Calculated properties

At the DFT (r2SCAN) level, SnZrO$_3$ (space group R$\bar{3}$) shows a cell volume per atom of 18 A^3/atom.

According to DFT (r2SCAN), ordered ZnGa$_{0.5}$Al$_{1.5}$ (space group P$\bar{3}$m1) has a spectral width of the hyperbolic region of 0.00 eV, a C* value in CIELAB colour space of 1, a lightness L* of 96, a colour coordinate a* of -1, a b* (yellowness/blueness) of 0.0 and a smallest principal plasma frequency ħω_p of 10.41 eV.

According to r2SCAN+U, VCrO$_4$ (space group Cc) has a calculated Kane energy parameter of the lowest vertical band-to-band transition of 0.05 eV, a calculated optical absorption edge minus bandgap of 0.23 eV, a birefringence value (Δn) at λ = 589 nm of 0.537 and an index of refraction at 589 nm of 2.93.

At the DFT (r2SCAN) level, the Zn$_2$CoTa(100) surface (space group Fm$\bar{3}$m) shows a workfunction of 4.3 eV.

At the DFT (r2SCAN) level, ScY$_2$Rb$_3$Se$_3$S$_3$ (space group C2/m) shows a ΔH$_f$ of -2.0 eV per atom.

At the DFT (r2SCAN) level, Zr3RhIr2In3 (space group P-62m) (remark: the magnetic order is undecided) shows a maximum local magnetic moment of 0.22 μB, a net magnetization of 0.02 T, an abs(P(E$_F$)) of 12 % and an E(lowest non-FM order) − E(FM) of 1 meV per magnetic atom.

At the r2SCAN+rVV10 level, Sn$_2$Li$_2$S$_3$ (space group C2/m) shows a cell volume per atom of 21 A^3/atom.

At the strained cells' stresses (r2SCAN+rVV10) level, Cs2NaPt3RhTe6 (space group R-3m) (temperature: 300, bands: hse06, carriers: holes, doping: 19) shows a longitudinal modulus M passed to AMSET of 58 GPa.

At the revTPSS level, RhFe$_3$ (space group Fm$\bar{3}$m) shows a cell volume per atom of 12 A^3/atom.

At the r2SCAN+rVV10 level, ScBaSi (space group P4/nmm) shows a charge-current spin polarization P$_j$ (majority spin positive) of 21 %, a square root of the Fermi-surface average of v_F² of 3.36 10⁵ m/s, a lowest intraband plasma frequency over all polarization directions of 2.04 eV, a ρ × λ of 38.8 10⁻¹⁶ Ω m², a product of bulk resistivity and mean free path along the most favourable axis of 38.6 10⁻¹⁶ Ω m² and a highest ρλ among the transport axes of 39.0 10⁻¹⁶ Ω m².

According to DFT (r2SCAN), ScZr2B2N2 (space group R-3m) has a mass per unit volume of 5.92 g/cm³, an energy above the convex hull of competing phases of 28 meV per atom, a cohesive energy of 6.97 eV per atom and a N(E$_F$) of 0.14 per eV per atom.

At the r2SCAN, with independent particles level, Ni$_4$WTa$_3$B$_4$ (space group Pmm2) shows an extinction coefficient k of the film at 193 nm of 2.05, a film refractive index at 193 nm of 1.83 and a thickness for OD 3 at 193 nm of 52 nm.

According to hybrid DFT (HSE06), In$_3$TlCd$_7$Rb$_3$Sb$_{13}$ (space group R3m) has a calculated electronic band gap of 1.0 eV.

According to r2SCAN+rVV10, Sr3PdH4O (space group P4/mmm) has a ΔH$_f$ of -1.0 eV per atom.

At the r2SCAN+rVV10 level, Ag$_2$GeTe$_3$ (space group Cc) shows a cell volume per atom of 30 A^3/atom.

According to r2SCAN+U, Hg-1234 (HgCu$_4$Ca$_3$Ba$_2$O$_{10}$) has a cell volume per atom of 14 A^3/atom.